Simulation summary

[DFT (r2SCAN)] V_O near the a-Al₂O₃/a-In₃GaZn₂O₈ interface, distance to interface 1 = 0.1 Å, in a-In₃GaZn₂O₈, nearest neighbors 1 × Al, 1 × Ga, 1 × In (remark: one site in one model; shallow levels aren't counted; a lower structure may be missing): stable charge across the gap of amorphous In3GaZn2O8 = 2 e
[TASK] V_O near the a-HfO₂/a-In₃GaZn₂O₈ interface, d = 1.1 Å from interface 1 into a-HfO₂, first shell 2 Hf / 1 Zn (remark: one site in one model; shallow levels aren't counted; a lower structure may be missing): stable charge across the gap of amorphous In3GaZn2O8 = 2 e